DFT results

DFT (r2SCAN) run on Fe13Rh3 [P4/mmm], (110) surface finished: surface energy = 2.43 J/m²